First-principles data

Task: estimate the DFT-r2SCAN result for the (112) surface plane of CoAl$_6$ (space group Cmcm, No. 63) (NSP calculation).
Answer: specific surface energy 1.02 J/m^2

Q: What does DFT-r2SCAN give for the (111) surface plane of Ni$_8$Zn$_3$Si$_{13}$ (space group F$\bar{4}$3m, No. 216) (NSP calculation)?
A: The specific surface energy is 1.41 J/m^2.

Q: What does DFT-r2SCAN give for the (100) surface plane of BaPtSi (space group P2$_1$3, No. 198)?
A: The specific surface energy is 1.05 J/m^2.

Task: estimate the DFT-r2SCAN result for the (100) surface of WMoO6 (space group P21).
Answer: specific surface energy 0.69 J/m^2

Task: estimate the r²SCAN+rVV10 result for the (0001) surface plane of K$_3$SbO (space group P3m1, No. 156).
Answer: specific surface energy 0.16 J/m^2

When CaO (Fm-3m) is measured, the mean surface energy is 1.31 J/m² (298 K, surface enthalpy).
Q: What does DFT-r2SCAN give for the (310) surface plane of quicklime (CaO) (space group I4/m, No. 87)?
A: The specific surface energy is 0.61 J/m^2.

Q: What does DFT-r2SCAN give for the ($\bar{1}$12) surface plane of Mg$_{11}$Zn$_4$TiS$_{16}$ (space group P1, No. 1)?
A: The specific surface energy is 0.60 J/m^2.

Q: What does r²SCAN+U give for the (011) surface of SrCa2N2 (space group Ibca)?
A: The specific surface energy is 0.88 J/m^2.

Q: What does DFT-r2SCAN give for the (10$\bar{1}$0) surface plane of Zr$_3$Ta$_2$Si$_3$C (space group P6$_3$/mcm, No. 193)?
A: The specific surface energy is 2.28 J/m^2.

Task: estimate the r²SCAN+rVV10 result for the (20$\bar{1}$) surface plane of tantalum oxytriiodide (TaOI$_3$) (space group P2$_1$/m, No. 11).
Answer: specific surface energy 0.12 J/m^2

Q: What does r²SCAN+rVV10 give for the (01-12) surface of Na6Bi2O (space group R-3) (remark: perhaps lowered by a distortion)?
A: The specific surface energy is 0.39 J/m^2.

Task: estimate the r²SCAN+rVV10 result for the (001) surface plane of low-temperature LaIr$_2$Si$_2$.
Answer: specific surface energy 1.65 J/m^2